When a slab cut parallel to the (001) plane of ZrAuAl2 (thickness t ≈ 13 Å (ordered-cell indices)) is calculated with HSE06, the vacuum work function is 4.27 eV.
We ran PBEsol on the (110) surface of Sc4ZrPd5 (space group P4/mmm) (6.8 Å film) and found that its vacuum work function is 3.71 eV.
When the (100) surface of LaPtGa2Al (space group Imm2) (8.5 Å film) is calculated with HSE06, the vacuum work function is 3.82 eV.
We ran PBEsol on the (10-10) surface of Cu5Al (space group P-62m) (15.3 Å film) and found that its vacuum work function is 4.49 eV.
We ran SCAN+rVV10 on Au_{Pt} in a sheet of PtPdTe3S (1-in-4 replacement) (remark: doubtful) and found that its vacuum work function is 4.40 eV.
We ran r2SCAN+SOC on a (001) slab of HfB (hafnium monoboride) (space group No. 63) (11.2 Å slab) and found that its vacuum work function is 3.27 eV.
When a (110)-oriented LaPtGe3 surface (space group No. 10) (12.0 Å slab) is calculated with PBEsol, the vacuum work function is 3.81 eV.
We ran LDA on the (101) surface of MgSc4Ag5 (space group P4/mmm) (9.8 Å film) and found that its vacuum work function is 3.82 eV.